Computed values

Task: estimate the r²SCAN+rVV10 result for the anatase modification of TiO2 ((001)-oriented film strained by 50% of its lattice mismatch with SrRuO3, I41/amd phase) (remark: not checked against measurements).
Answer: O contribution to the valence band maximum 0.97 and normalized projection of the CBM onto Ti atoms 0.98

Task: estimate the r²SCAN+rVV10 result for anatase TiO2 with 2 B for Ti and 1 O vacancy in 8 formula units (lowest arrangement found, stress-free, space group P1) (remark: not checked against measurements; the anatase cell is probably only metastable).
Answer: O contribution to the valence band maximum 0.94, Ti contribution to the valence band maximum 0.06 and normalized projection of the CBM onto Ti atoms 0.96